1. Si(100)(2×1) with 0.5 ML OH and 0.5 ML H paired on each dimer, with OH confined to one side of the row, Mo atom (in C12H31MoN4; bonded to 4 N, and to O of the surface) of reacted Mo(NtBu)2(NMe2)2 (turned into C12H31MoN4 (with H from the slab, on O)), adsorbate coverage of 0.42 per nm²: r2SCAN on r2SCAN+rVV10 geometries (remark: the surface is metastable, as it has a lower form; other products may be lower; less sure, as electrons probably drifted into a level that the hole pulls down) Bader charge of Mo (with the core hole, counting its charge) 1.99 e, adsorbate's gain of Bader electrons with the core hole (which overstates the charge transfer) 0.33
2. Si2H6* → SiH3SiH2* + H* on Cl-precovered, Si-terminated tetragonal WSi2(112) (8.0 Cl/nm²), slab area 1.24 × 10⁻¹⁴ cm² per cell: harmonic transition-state theory on r2SCAN+rVV10//rev-vdW-DF2 (remark: the same calculation in rev-vdW-DF2 missed its lab check on clean surfaces' barriers; the surface itself rearranges; the layer has a lower arrangement that the search missed; the saddle has no imaginary mode on a rigid slab; may include a further rebuilding of the surface) log10 of the forward rate constant in s⁻¹ (200 °C) 5.3, log10 of the forward rate constant in s⁻¹ (300 °C) 6.1, log10 of the forward rate constant in s⁻¹ (400 °C) 6.7
3. a regular Ge-O bond near the interface of GeO2 on Ge(001), 1.4 Å into the amorphous GeO2 from interface 1, total charge 0, reaction: Ge-O + HF → Ge-F + H-O: HISS (remark: one path at one site in one model; may include a change elsewhere in the stack; r2SCAN's zero-point terms may not suit the hybrids; not checked against measurements) energy of the transition state relative to the neutral site alone and HF in the gas 0.49 eV
4. ordered Ga0.75Al0.25P in P-43m, substitutional vanadium impurity at the Ga site, alloy with ordered site occupancies: DD-RSH-CAM (remark: less sure for a partly filled d or f shell; this method missed its lab check) transition level above valence band (0/-1) 1.65 eV, transition level below conduction band (0/-1) 0.72 eV
5. single Hf adatom at a densely packed step edge of Cu(100): transition-state theory on PBEsol with r2SCAN+rVV10's prefactor (remark: the same calculation in r2SCAN+rVV10 missed its lab check on barriers; the adatom is metastable, as it's lower once it enters or rearranges the surface) rate per path of descending the step by a hop (25 °C) 6.9e-13 s⁻¹, rate per path of descending the step by a hop (100 °C) 6e-08 s⁻¹, rate per path of descending the step by a hop (250 °C) 0.026 s⁻¹, rate per path of descending the step by a hop (400 °C) 34 s⁻¹
6. bare Ir(111), band of the symmetric Ir-Si stretch of SiH bonded to three Ir (one mode per cell) at the reacting site after the step SiH3* → SiH2* + H* (earlier: SiH4 dissociates at its bond to H), 1.0 nm² cell: GGA-PBEsol (remark: one H had left the Si atom beforehand, which the equation doesn't show; the product may have lower forms) mean length of the stretching bonds 2.320 Å
7. wurtzite AlN in P63mc, Ge on Al's site next to a vacancy of Al, charge -1, spin 1/2, about Cs symmetry, nucleus: N with 3 Al at 1.79 to 1.80 Å, 3.4 Å from the atom with the most spin, mean of 2 alike: r2SCAN on HSE06 geometries (remark: the sign means little, as η is near 1) quadrupole coupling eQVzz/h of ¹⁴N -0.34 MHz
8. the gas-phase dissociative electron attachment e⁻ + Ge(OH)(iPr-amd) → Ge(OH)⁻ + iPr-amd, iPr-amd: N,N'-diisopropylacetamidinato: r2SCAN-D4//ωB97X-D3(BJ) (remark: not checked against measurements) thermochemical threshold energy at 0 K 2.86 eV
9. aqueous scission of the silicon–nitrogen bond in SiF3-N(CH3)2 (a molecular model for SiCN) by HF in the presence of H3O⁺, extra explicit H2O: 3, etchant: 1 mol/L, preassociated, mechanism: associative: PBE0-D3(BJ)/SMD//B3LYP-D4 (remark: this method missed its lab check; ωB97M-V's Si-N barriers are far below those from measured etch rates) Gibbs energy barrier at 25 °C (largest rise from the reactants or any minimum reached first) 73.2 kJ/mol, log10 of the Eyring rate per bond in s⁻¹ (25 °C, 1 mol/L of preassociated etchant) 0.0
10. Li substituting for Ta in amorphous Ru37Ta37N26, site-averaged: r2SCAN meta-GGA (remark: a learned potential made the glass) Bader charge of Li 0.88 e, Bader volume of Li 3.2 Å³, magnetic moment of Li 0 μB, distance from Li to its nearest atom 2.04 Å
11. a 5-atom Re cluster on bare TiC(100), lowest form found, unreacted with the surface: r2SCAN+rVV10 (remark: this method missed its lab check) binding energy per atom against isolated adatoms (positive if bound) 1.36 eV, energy to detach one atom as an isolated adatom 0.99 eV, energy per atom relative to the bulk metal 1.96 eV, binding energy per atom against free atoms (positive if bound) 6.00 eV, energy to split into adsorbed clusters of 3 and 2 atoms 3.95 eV
12. V_O with 2 Y on 2 neighbouring Hf sites near the m-HfO2(001)/a-SiO2 interface, distance to interface 1 = 0.7 Å, in m-HfO2: HISS (remark: one site in one model; one charge is only metastable; the same calculation in HSE06 missed its lab check) transition level above valence band of monoclinic HfO2 (-1/-2) 6.78 eV